Task: estimate the PBE0-D3(BJ) result for the gas-phase reaction Pd(CO)4 → Pd(CO)3 + CO.
Answer: initial-state Pd-C bond length for the ligand that is lost 2.001 Å, total WMBO to the leaving ligand 0.56, relaxed force constant of the dissociating bond 129 N/m, atoms-in-molecules (AIM) charge on the leaving ligand in the reactant -0.08 e and electronic dissociation energy to unrelaxed fragments 105 kJ/mol